LDA predicts that a (100) superlattice of rutile TiO2 and SiO2 (2 and 1 cation planes in turn, stress-free, space group Pnnm, the ideal rutile cell's axes, single domain at 0 K and fixed strain) (remark: the same calculation in r2SCAN+rVV10 missed its lab check; undoped rutile TiO2 comes out much too soft) has a permittivity between fields of ±1 MV/cm (normal to the layers) of 29.8, a polarization induced by 1 MV/cm (normal to the layers) of 2.55 μC/cm² and an energy density stored at 1 MV/cm (normal to the layers) of 1.27 J/cm³.

CCSD(T)//ωB97X-D3(BJ) gives the gas-phase reaction GeH₄ + CH₃OH → GeH₃OCH₃ + H₂ (remark: the same calculation in ωB97M-V missed its lab check on activation energies; its basis overbinds saddles with such heavy atoms, so the barrier is probably too low) an activation enthalpy at 298 K (from separated reactants, singlet path) of 181.8 kJ/mol.

scalar-relativistic LDA gives an isolated pair of neutral C and Ne atoms (lowest electronic state found, relative to the separate atoms) (remark: not checked against measurements) an interaction energy (1.3 Å apart) of 2.609 eV, an interaction energy (1.4 Å apart) of 1.659 eV, an interaction energy (1.5 Å apart) of 1.018 eV, an interaction energy (1.6 Å apart) of 0.587 eV, an interaction energy (1.8 Å apart) of 0.122 eV and an interaction energy (2 Å apart) of -0.051 eV.

rev-vdW-DF2 gives the dissociation step *Al(CH₃)Cl → *AlCl + *CH₃ on the (110) facet of CoAl terminated by both Al and Co (remark: this method missed its lab check) an activation barrier from the adsorbed reactant of 0.31 eV.

a collision-limit estimate on r²SCAN-D4//PBE0-D3(BJ) gives the gas-phase reaction ReCl6 → ReCl5 + Cl (remark: not checked against measurements; spin-orbit coupling is treated only roughly) a log10 of an upper bound on the high-pressure rate constant in s⁻¹ (200 °C) of -1.3, a log10 of an upper bound on the high-pressure rate constant in s⁻¹ (300 °C) of 2.0 and a log10 of an upper bound on the high-pressure rate constant in s⁻¹ (400 °C) of 4.2.

r²SCAN on r²SCAN+rVV10 geometries predicts that a free-standing (011) slab of polar orthorhombic (Pca21) HfO₂ with 8 cation layers (polar along c, added OH⁻/H⁺ ion pairs at 1 per 37 Å² cell, anion on the positive face and cation on the negative) (remark: not checked against measurements) has a surface energy (mean of both faces, relative to the crystal and free H2O at 0 K) of 1.24 J/m², an energy relative to the bulk monoclinic (P21/c) phase and free H2O at 0 K of 421.6 meV per cation and an energy of the crystal that it was cut from relative to the bulk monoclinic (P21/c) phase of 61.7 meV per cation.

r²SCAN ΔSCF on r²SCAN+rVV10 geometries predicts that a surface Al atom (bonded to 6 Ru and 3 Al, and to F of the adsorbate; level with the adsorbate-free surface's top heavy atom) beside reacted SiF4 (split into F3Si (on Ru) and F (on Al and Ru)) on bare RuAl(110) (coverage 1.00 per nm²) (remark: its lab check passed, but had no case like this; its calibration, in a metal, may not carry over; other products may be lower) has a core-level Al 2p3/2 binding energy (from the Fermi level, calibrated to one measured line) of 72.40 eV.

r2SCAN predicts that Pd_Ru at the (0001) I1 stacking fault in hexagonal Ru (space group P6₃/mmc) has a Bader charge of Pd (on the site nearest the fault plane) of -0.28 e, a distance from Pd to its nearest atom (on the site nearest the fault plane) of 2.691 Å, a Bader charge of Pd (far from the fault) of -0.28 e, a distance from Pd to its nearest atom (far from the fault) of 2.669 Å and a relaxation volume (far from the fault) of 1.2 Å³.